At the r²SCAN level, PtSr₂Zn [P2₁/m] shows a Pt-site bond length averaged over the 2 nearest neighbours of 2.574 Å.